First-principles data

When interfacial diffusion of S at the Cu(111)/Ru(0001) coincidence interface (surface cell ratio 13:12, misorientation 16.1°, Ru strain ε1 = -2.7%, ε2 = -2.7%) is calculated with RPBE (remark: the same calculation in r2SCAN missed its lab check; an idealized interface), the energy barrier for migration along [-101] of the pair formed by S on a Cu site and a Cu vacancy is 1.05 eV, the energy barrier for migration along [1-21] of the pair formed by S on a Cu site and a Cu vacancy is 1.05 eV, the diffusion barrier of the S interstitial or interstitialcy along [-101] is 0.94 eV and the diffusion barrier of the S interstitial or interstitialcy along [1-21] is 0.94 eV.